According to DD-RSH-CAM, the point defect Hg_{Cd} in ZnCdRb₂F₆ (Fm3̄m) (1 of 4 replaced) has a calculated largest gap near EF of 8.282 eV and a calculated gap between the highest occupied and lowest unoccupied levels of 8.282 eV.
According to HSE06, the point defect Ge_{C} (site 1 of 2) in LaNaC₂O₆ (Pmc2₁) (1 of 8 replaced) (remark: doubtful: the cell isn't fully relaxed) has a calculated largest gap near EF of 6.096 eV and a calculated gap between the highest occupied and lowest unoccupied levels of 6.096 eV.
According to HISS, the point defect Na_{Li} (next to 4 Li and 4 Si) in MgLi₂Si (F4̄3m) (1 of 32 replaced) has a calculated largest gap near EF of 0.579 eV and a calculated gap between the highest occupied and lowest unoccupied levels of 0.579 eV.
At the PBEsol level, a neutral I interstitial in SrI4 (P-1) (30-atom cell) (remark: doubtful) shows a calculated largest gap near EF of 0.467 eV.
According to HSE06, S substituting for Bi in SrZnBiF (P4/nmm) (1 in 8) has a calculated largest gap near EF of 0.315 eV and a calculated gap between the highest occupied and lowest unoccupied levels of 0.000 eV.
According to HSE06, the point defect Vac_{P}⁰ (site 4 of 4) in Al₇GaP₄As₄ (P1) (supercell size: 32 atoms) (remark: doubtful: a missing or small moment may come from starting with too little spin, or none) has a calculated largest gap near EF of 0.627 eV, a net μ_spin per cell of 0.000 Bohr magnetons and a largest atomic spin magnetic moment of 0.000 Bohr magnetons.
At the r2SCAN level, the point defect Vac_{N}⁰ (next to 2 Al and 2 Ga) in Al₂GaIn₂N₅ (I4̄m2) (supercell size: 50 atoms) shows a calculated largest gap near EF of 1.565 eV and a calculated gap between the highest occupied and lowest unoccupied levels of 0.000 eV.
At the HSE06 level, a neutral Mg vacancy in Fr2MgH4 (I4/mmm) (63-atom cell) (remark: doubtful: the cell's symmetry or starting geometry may have kept it from a lower structure) shows a calculated largest gap near EF of 3.277 eV, a net μ_spin per cell of 2 Bohr magnetons and a largest atomic spin magnetic moment of 0.511 Bohr magnetons.
According to SCAN+rVV10, the point defect Au_{Hg} in HgCdS₂ (R3̄m) (1 of 7 replaced) has a calculated largest gap near EF of 0.976 eV and a calculated gap between the highest occupied and lowest unoccupied levels of 0.000 eV.
According to optB88-vdW, Ba2LaRuO6 (R-3) (remark: not the ground state) has a calculated largest gap near EF of 0.206 eV and a calculated gap between the highest occupied and lowest unoccupied levels of 0.206 eV.
At the r2SCAN+rVV10 level, the point defect Ga_{B} (site 2 of 2) in Al₂B₃N₅ (Imm2) (1 of 15 replaced) shows a calculated largest gap near EF of 3.720 eV and a calculated gap between the highest occupied and lowest unoccupied levels of 3.720 eV.
At the r2SCAN+rVV10 level, the point defect Vac_{Ba}⁰ in ZnCaBaTe₃ (Cmcm) (supercell size: 36 atoms) shows a calculated largest gap near EF of 1.772 eV and a calculated gap between the highest occupied and lowest unoccupied levels of 0.000 eV.
At the r2SCANh level, the point defect Cs_{Ba} (12-fold site) in Ta₂SrBa₃O₉ (P3̄m1) (with 11.1% cesium) (remark: doubtful: the k-mesh, or the interpolation on it, may be too coarse) shows a calculated largest gap near EF of 4.195 eV and a calculated gap between the highest occupied and lowest unoccupied levels of 0.191 eV.
At the HSE06 level, BiHg₁₁Te₁₂ (C2) shows a calculated largest gap near EF of 0.319 eV and a calculated gap between the highest occupied and lowest unoccupied levels of 0.000 eV.
At the r2SCAN+D4 level, a neutral Rb vacancy in CsRbAuP (P21/m) (32-atom cell) (remark: doubtful: the moment doesn't fit the electron count, so bands are partly filled on this k-mesh) shows a calculated largest gap near EF of 1.018 eV and a calculated gap between the highest occupied and lowest unoccupied levels of 0.000 eV.
According to HSE06, the point defect W_{Ti} in LiNbO3-type TiMgO₃ (R3c) (1 of 8 replaced) has a calculated largest gap near EF of 3.482 eV, a calculated gap between the highest occupied and lowest unoccupied levels of 1.023 eV, a net μ_spin per cell of 2 Bohr magnetons and a largest atomic spin magnetic moment of 1.406 Bohr magnetons. Experimentally, undoped TiMgO3 (geikielite, R-3) has a band gap of 3.7 eV.
At the HSE06 level, Zr₃HfO₈ (P4̄m2) shows a calculated largest gap near EF of 5.811 eV and a calculated gap between the highest occupied and lowest unoccupied levels of 5.811 eV.
According to r2SCAN, the point defect Vac_{Zn}⁰ in ZnCd₂Te₃ (P1) (supercell size: 36 atoms) has a calculated largest gap near EF of 1.367 eV and a calculated gap between the highest occupied and lowest unoccupied levels of 0.000 eV.
According to HSE06, a neutral Te vacancy (site 1 of 3) in Cd8Se3Te5 (Cm) (32-atom cell) has a calculated largest gap near EF of 1.749 eV and a calculated gap between the highest occupied and lowest unoccupied levels of 1.749 eV.
According to HSE06, the point defect Hᵢ⁰ in NiMgO₃ (R3̄) (supercell size: 40 atoms) has a calculated largest gap near EF of 2.530 eV, a calculated gap between the highest occupied and lowest unoccupied levels of 2.530 eV, a net μ_spin per cell of 1 Bohr magnetons and a largest atomic spin magnetic moment of 0.881 Bohr magnetons.
According to HSE06, the point defect Sb_{S} in InScS₂ (P6₃/mmc) (1 of 16 replaced) (remark: doubtful: the cells may differ in a second way, such as a distortion that only some of them made, so their differences needn't come from the stated change) has a calculated largest gap near EF of 0.646 eV and a calculated gap between the highest occupied and lowest unoccupied levels of 0.000 eV.
According to HSE06+SOC, Zn substituting for Mg in MgCdTe2 (Pmc21) (1 in 8) has a calculated largest gap near EF of 2.051 eV and a calculated gap between the highest occupied and lowest unoccupied levels of 2.051 eV.
At the HISS level, the point defect Yb_{Ca} in CaSrO₄ (C2) (1 of 9 replaced) shows a calculated largest gap near EF of 2.354 eV and a calculated gap between the highest occupied and lowest unoccupied levels of 2.354 eV.
At the HSE06 level, the point defect Ti_{Sc} in ScRa₂SbO₆ (Fm3̄m) (1 of 4 replaced) shows a calculated largest gap near EF of 3.892 eV and a calculated gap between the highest occupied and lowest unoccupied levels of 0.000 eV.